Within DFT (PBE), Al2Mo (space group Fm-3m) is found to have a lattice parameter a of 6.088 Å, a calculated density of 4.414 g/cm³ and an average nearest-neighbor distance ⟨dNN⟩ of 2.636 Å.
Co3Ge2 (space group P-6m2) (ε_[0001] = +0.75%, uniaxial) was studied in DFT (PBEsol), where its mean strain normal to the load axis equals -0.161 %.